Computed values

formula, space group, system, observed, functional, result
HgZn₃Si₂₁P₃, "P-3m1, no. 164", -, -, r2SCAN+rVV10, crystallographic density Dx 3.13 g/cm^3; energy above the convex hull of competing phases 38 meV atom⁻¹; crystal binding energy relative to isolated atoms 4.25 eV atom⁻¹
CaY₅Be₄P₈ON₂₁, "Cm, no. 8", -, -, r2SCAN meta-GGA, crystallographic density Dx 4.12 g/cm^3; energy above the convex hull of competing phases 60 meV atom⁻¹; crystal binding energy relative to isolated atoms 5.55 eV atom⁻¹
Gd₆WO₁₂, "R-3, no. 148", -, -, r2SCAN meta-GGA, crystallographic density Dx 8.18 g/cm^3; energy above the convex hull of competing phases -23 meV atom⁻¹; crystal binding energy relative to isolated atoms 6.99 eV atom⁻¹
Ta₂ReN, "R-3m, no. 166", -, -, r2SCAN meta-GGA, crystallographic density Dx 16.94 g/cm^3; energy above the convex hull of competing phases 323 meV atom⁻¹; crystal binding energy relative to isolated atoms 7.67 eV atom⁻¹; total DOS at the Fermi energy 0.46 per eV per atom
LiCu3MgSi2S7, Cc, -, -, r2SCAN meta-GGA, crystallographic density Dx 3.23 g/cm^3; energy above the convex hull of competing phases 35 meV atom⁻¹; crystal binding energy relative to isolated atoms 4.05 eV atom⁻¹
CsRh₆Al₄Te₂, "P4/mmm, no. 123", -, -, r2SCAN meta-GGA, crystallographic density Dx 7.51 g/cm^3; crystal binding energy relative to isolated atoms 4.96 eV atom⁻¹; total DOS at the Fermi energy 0.358 per eV per atom
LiSiB6, Cmce, -, -, r2SCAN meta-GGA, crystallographic density Dx 2.36 g/cm^3; energy above the convex hull of competing phases -67 meV atom⁻¹; crystal binding energy relative to isolated atoms 5.63 eV atom⁻¹
MgSnS2, R-3m, -, -, r2SCAN+rVV10, crystallographic density Dx 4.08 g/cm^3; energy above the convex hull of competing phases 124 meV atom⁻¹; crystal binding energy relative to isolated atoms 3.85 eV atom⁻¹
B2 YIr, "Pm-3m, no. 221", -, -, r2SCAN meta-GGA, crystallographic density Dx 11.69 g/cm^3; energy above the convex hull of competing phases 1 meV atom⁻¹; crystal binding energy relative to isolated atoms 6.48 eV atom⁻¹; total DOS at the Fermi energy 0.24 per eV per atom
V₅HTe₄, "I4/m, no. 87", -, -, DFT (PBEsol), crystallographic density Dx 7.16 g/cm^3; energy above the convex hull of competing phases -1 meV atom⁻¹; total DOS at the Fermi energy 0.62 per eV per atom
Hf₇Ti₂Tl₆, "P-3c1, no. 165", -, -, r2SCAN meta-GGA, crystallographic density Dx 12.18 g/cm^3; crystal binding energy relative to isolated atoms 4.28 eV atom⁻¹; total DOS at the Fermi energy 0.793 per eV per atom
Zr₃Ga₂N₂, "P-6m2, no. 187", -, -, r2SCAN meta-GGA, crystallographic density Dx 6.65 g/cm^3; crystal binding energy relative to isolated atoms 5.82 eV atom⁻¹; total DOS at the Fermi energy 0.543 per eV per atom
CsScTa₂S₆, "P6₃/mcm, no. 193", -, -, r2SCAN meta-GGA, crystallographic density Dx 4.37 g/cm^3; energy above the convex hull of competing phases 77 meV atom⁻¹; crystal binding energy relative to isolated atoms 5.35 eV atom⁻¹; total DOS at the Fermi energy 0.49 per eV per atom
NaSr2O(PO4), I4/mcm, -, -, r2SCAN meta-GGA, crystallographic density Dx 4.04 g/cm^3; energy above the convex hull of competing phases 77 meV atom⁻¹; crystal binding energy relative to isolated atoms 5.28 eV atom⁻¹
CuMgTeSe₃O₁₀, "P1, no. 1", -, -, r2SCAN+U+rVV10, crystallographic density Dx 4.73 g/cm^3; energy above the convex hull of competing phases 37 meV atom⁻¹
LiSbTe2, R-3m, -, -, r2SCAN+rVV10, crystallographic density Dx 5.68 g/cm^3; energy above the convex hull of competing phases 21 meV atom⁻¹; crystal binding energy relative to isolated atoms 2.86 eV atom⁻¹
ZrGe₂ (zirconium digermanide), "Fddd, no. 70", -, -, r2SCAN meta-GGA, crystallographic density Dx 7.24 g/cm^3; energy above the convex hull of competing phases 90 meV atom⁻¹; crystal binding energy relative to isolated atoms 5.02 eV atom⁻¹; total DOS at the Fermi energy 0.33 per eV per atom
NaAlCr₄Te₈, "F-43m, no. 216", -, -, r2SCAN meta-GGA, crystallographic density Dx 5.37 g/cm^3; energy above the convex hull of competing phases 47 meV atom⁻¹; crystal binding energy relative to isolated atoms 3.15 eV atom⁻¹
AgAsO₃, "Pn-3, no. 201", treated as non-magnetic, -, r2SCAN meta-GGA, crystallographic density Dx 6.74 g/cm^3; crystal binding energy relative to isolated atoms 3.75 eV atom⁻¹; total DOS at the Fermi energy 0.04 per eV per atom
CsScZr2N4, R-3m, -, -, r2SCAN meta-GGA, crystallographic density Dx 5.94 g/cm^3; energy above the convex hull of competing phases 16 meV atom⁻¹; crystal binding energy relative to isolated atoms 6.01 eV atom⁻¹
AgReO4, I41/a, -, density 7.05 g/cm³ (298 K), r2SCAN+rVV10, crystallographic density Dx 7.36 g/cm^3; energy above the convex hull of competing phases -151 meV atom⁻¹; crystal binding energy relative to isolated atoms 5.19 eV atom⁻¹
Pd₆Ge₂Bi, "Pnma, no. 62", -, -, r2SCAN+rVV10, crystallographic density Dx 11.42 g/cm^3; energy above the convex hull of competing phases 56 meV atom⁻¹; crystal binding energy relative to isolated atoms 4.54 eV atom⁻¹; total DOS at the Fermi energy 0.27 per eV per atom
La₃Pt₄, "Immm, no. 71", -, -, r2SCAN meta-GGA, crystallographic density Dx 11.63 g/cm^3; energy above the convex hull of competing phases 25 meV atom⁻¹; crystal binding energy relative to isolated atoms 6.13 eV atom⁻¹; total DOS at the Fermi energy 0.64 per eV per atom
NiSi (nickel monosilicide), "Cmcm, no. 63", -, "NiSi (B31 (MnP type), Pnma): density 5.86 g/cm³", r2SCAN meta-GGA, crystallographic density Dx 5.92 g/cm^3; crystal binding energy relative to isolated atoms 4.95 eV atom⁻¹; total DOS at the Fermi energy 0.351 per eV per atom